Formula; Symmetry; System; Functional; Remark; Result
FeIr3; Pm-3m, cubic; (111)-oriented surface, thickness t = 6.5 Å; revPBE; doubtful; average DOS within approximately ±0.2 eV of the Fermi level 1.526 states/eV per atom
ordered BaZr0.5Ti0.5O3; Amm2, orthorhombic; Ta(Ti), site fraction 1/4; PBE; -; "a-axis length 8.231 Å; cell length b 5.896 Å; cell parameter along the c axis 5.898 Å; mean dopant–neighbour distance over the 4 closest atoms 2.003 Å; relative change in volume per atom -0.416 %"
ZrTi5N6; C2/m; -; PBE; -; "a-axis length 5.285 Å; cell length b 9.156 Å; cell parameter along the c axis 5.285 Å; density ρ 5.712 g/cm³; average nearest-neighbor distance ⟨d_NN⟩ 2.112 Å; interaxial angle β in the conventional cell 109.5 degrees"
Ni6InSnBiSb; Pmm2, orthorhombic; -; PBEsol; -; mean separation ⟨d⟩ between tin and its 8 closest neighbors 2.693 Å
hP12-tungsten diboride; -; -; PBE; -; average DOS within approximately ±0.4 eV of the Fermi level 0.286 states/eV per atom
GeSb2S4; R3m; Mg substituting for Sb (site 1 of 2), 1 in 8; LAK; doubtful: it includes the strain energy of another functional's geometry; substitutional energy -3.18 eV
ordered Hf0.5Ti0.5N; C2, monoclinic; v(Ti)× (site 1 of 3), supercell of 36 atoms; PBE; -; average DOS within approximately ±0.4 eV of the Fermi level 0.352 states/eV per atom
L12 Ni3Fe; Pm-3m, cubic; (111)-oriented surface, thickness t = 8.1 Å; PBE; -; "average DOS within approximately ±0.2 eV of the Fermi level 0.812 states/eV per atom; largest local magnetic moment (spin contribution) 2.911 μ_B"